Calculations on COH* dissociation into OH* and C* on Ru(0001) with RPBE//rev-vdW-DF2 (remark: not checked against measurements) yield a ΔEr (each adsorbed species calculated separately) of -0.01 eV.

With r²SCAN+rVV10, we obtain for the reaction C4H4N* + H2 → pyrrole + H* at a full inhibitor layer of pyrrole (bound by pyrrole → C4H4N* + ½ H2; 4.6 per nm²) on bare Mo(110) (1.54 nm² cell) (remark: this method missed its lab check on layers' densities and losses) a ΔE, separated reactants → adsorbed products of -0.28 eV, a reaction energy between isolated reactants and isolated products of 0.35 eV and a by-product desorption energy of 0.63 eV.

Calculations on the reaction CH2NC(CH3)NC* → CHNC(CH3)NC* + H* on Rh(111) with optB88-vdW//rev-vdW-DF2 (remark: not checked against measurements) yield a ΔEr (each adsorbed species calculated separately) of -0.19 eV.